Simulation summary

With r2SCAN meta-GGA, we obtain for orthorhombic MnRh3 intermetallic (Pmmn, no. 59) a manganese 3d occupation number per atom of 5.5, a centroid of the occupied Mn 3d PDOS (EF = 0) of -2.87 eV, a rhodium 4d occupation number per atom of 8.3 and a centroid of the occupied Rh 4d PDOS (EF = 0) of -2.92 eV.
With r2SCAN+rVV10, we obtain for monoclinic barium silver aluminum sulfide Ba2AgAlS4 (P21/c, no. 14) an average Bader volume per Ag atom of 21.5 Å^3, an average Bader volume per Ba atom of 26.2 Å^3, an average Bader volume per Al atom of 5.2 Å^3 and an average Bader volume per S atom of 30.9 Å^3.